According to LAK, Cu4 W1 (I4/mmm, No. 139) (remark: doubtful: it includes the strain energy of another functional's geometry) has a formation energy of 0.22 eV per atom.
According to MACE-MPA-0 (machine-learned potential), Ag1 Cu3 Pt2 (P4/mmm, No. 123) has a formation energy of -0.09 eV per atom.
At the vdW-DF3-opt1 level, Mo1 S4 Sn1 (R3m, No. 160) shows a formation energy of -0.55 eV per atom.
At the SCAN level, ZrNi2In (P63/mmc) shows a formation energy of -0.48 eV per atom.
At the r²SCAN level, B1 Se1 Ta1 (R-3m, No. 166) (remark: doubtful: it includes the strain energy of another functional's geometry) shows a formation energy of -0.85 eV per atom.
At the r²SCAN level, Pb5 S4 Se1 (R-3m, No. 166) shows a formation energy of -0.69 eV per atom.
According to r²SCAN, Ir1 Ti5 (Cmmm, No. 65) has a formation energy of -0.36 eV per atom.
At the rMS-RPBEl level, In1 Pd2 Zn1 (P4/mmm, No. 123) shows a formation energy of -0.51 eV per atom.
According to r²SCAN+D3(BJ)-ATM+SOC, Br2 I4 Na2 Th1 (C2/m, No. 12) (remark: doubtful: it relaxed to a cell whose proportions differ from the given one's by over 8%) has a formation energy of -1.77 eV per atom.
At the BEEF-vdW level, Cs1 K2 P1 (Fm-3m, No. 225) shows a formation energy of -0.17 eV per atom.
At the optB88-vdW level, HfCu3Se2S2 (Cmm2) (remark: doubtful: it includes the strain energy of another functional's geometry) shows a formation energy of -0.65 eV per atom.
According to r²SCAN, Hf4AgZn (P4/mmm) has a formation energy of -0.15 eV per atom.
At the DFT-LDA level, Ir1 Ru3 (P6$_{3}$/mmc, No. 194) shows a formation energy of -0.05 eV per atom.
At the SevenNet-0 (machine-learned potential) level, Ag3Pd5Ni2 (Pm) shows a formation energy of 0.04 eV per atom.
According to TM, BaSrMg4 (Imm2) (remark: doubtful: it includes the strain energy of another functional's geometry) has a formation energy of -0.03 eV per atom.
According to optB88-vdW, LaAgSi (I41md) (remark: doubtful: it includes the strain energy of another functional's geometry) has a formation energy of -0.49 eV per atom.